## CuIn2Se3S [P1]
r²SCAN+rVV10 results
elastic constant (C45): -0.1 GPa
elastic constant (C46): 0.4 GPa
elastic constant (C56): -0.2 GPa

## scandium titanium tantalum nitride (Sc3TiTa3N8) [R-3m, #166]
r2SCAN meta-GGA results
elastic constant (C11): 517 GPa
elastic constant (C12): 127 GPa
elastic constant (C13): 138 GPa
elastic constant (C33): 447 GPa
elastic constant (C44): 181 GPa
elastic constant (C14): -26.2 GPa

## TiNb2Ga4 intermetallic [I4/mmm, #139]
r2SCAN meta-GGA results
elastic constant (C11): 224 GPa
elastic constant (C12): 113 GPa
elastic constant (C13): 84.1 GPa
elastic constant (C33): 239 GPa
elastic constant (C44): 72.5 GPa
elastic constant (C66): 138 GPa

## Ca2 O8 Te3 [C2/c, #15]
r2SCAN meta-GGA results
elastic constant (C11): 70.4 GPa
elastic constant (C12): 16.7 GPa
elastic constant (C13): 5.6 GPa
elastic constant (C22): 64.3 GPa
elastic constant (C23): 8.5 GPa
elastic constant (C33): 59.7 GPa